Computed values

1. amorphous TiHfAlOx (Ti:Hf:Al = 47:30:23): r2SCAN meta-GGA (remark: a learned potential made the glass) static dielectric constant 19.1
2. Fe–Si–B–P glass (63 at.% Fe, 14 at.% Si, 5 at.% B and 18 at.% P): r2SCAN meta-GGA (remark: a learned potential made the glass) density 6.486 g/cm³, mean coordination 11.1, mean bond length 2.492 Å, formation energy -0.0977 eV/atom
3. amorphous Hf56Mg30La14 oxide: r2SCAN with HSE06's shift (remark: a learned potential made the glass) theoretical Tauc gap 5.49 eV, refractive index at 633 nm 1.992
4. amorphous Hf62Zr33La5 oxide: r2SCAN+rVV10 (remark: a learned potential made the glass) density 8.053 g/cm³, Young's modulus 140 GPa, mean coordination of the cations 6.53, mean bond length 2.141 Å, formation energy -3.71 eV/atom
5. amorphous HfAlZrTiOx (Hf:Al:Zr:Ti = 60:19:16:5): r2SCAN meta-GGA (remark: a learned potential made the glass) static dielectric constant 18.1
6. amorphous Si oxynitride with 7% N: r2SCAN meta-GGA (remark: a learned potential made the glass) static dielectric constant 4.02
7. amorphous SiNaOx (Si:Na = 71:29): r2SCAN with HSE06's shift (remark: a learned potential made the glass) theoretical Tauc gap 6.09 eV, refractive index at 633 nm 1.484
8. amorphous TiSrYOx (Ti:Sr:Y = 65:28:7): r2SCAN with HSE06's shift (remark: a learned potential made the glass) theoretical Tauc gap 4.39 eV, refractive index at 633 nm 2.096
9. amorphous BaHfOx (Ba:Hf = 50:50): r2SCAN with HSE06's shift (remark: a learned potential made the glass) theoretical Tauc gap 4.98 eV, refractive index at 633 nm 1.917
10. Ni–Co–B glass (45 at.% Ni, 31 at.% Co and 24 at.% B): r2SCAN meta-GGA (remark: a learned potential made the glass) density 8.262 g/cm³, mean coordination 11.9, mean bond length 2.366 Å, formation energy -0.0295 eV/atom
11. amorphous Ge34Se33Te33: r2SCAN meta-GGA (remark: a learned potential made the glass) static dielectric constant 14.9
12. amorphous Si-Sr-O-N (cation ratio Si:Sr = 76:24, N/(N+O) = 0.55): r2SCAN+rVV10 (remark: a learned potential made the glass) density 3.238 g/cm³, Young's modulus 113 GPa, mean coordination of the cations 4.66, mean bond length 2.055 Å, formation energy -2.00 eV/atom
13. amorphous InSnZnSiOx (In:Sn:Zn:Si = 64:18:13:5): r2SCAN meta-GGA (remark: a learned potential made the glass) static dielectric constant 14.6
14. amorphous AlTiOx (Al:Ti = 71:29): r2SCAN meta-GGA (remark: a learned potential made the glass) static dielectric constant 13.7
15. amorphous SiBaOx (Si:Ba = 81:19): r2SCAN with HSE06's shift (remark: a learned potential made the glass) theoretical Tauc gap 6.48 eV, refractive index at 633 nm 1.538
16. amorphous Si-Y-Al-O-N (cation ratio Si:Y:Al = 81:14:5, N/(N+O) = 0.19): r2SCAN+rVV10 (remark: a learned potential made the glass) density 2.960 g/cm³, Young's modulus 101 GPa, mean coordination of the cations 4.26, mean bond length 1.797 Å, formation energy -2.68 eV/atom